Simulation summary

Q: What does r²SCANh give for KNbO2F2 in No. 57 (remark: without LO-TO splitting)?
A: The highest zone-center phonon frequency is 883 cm⁻¹.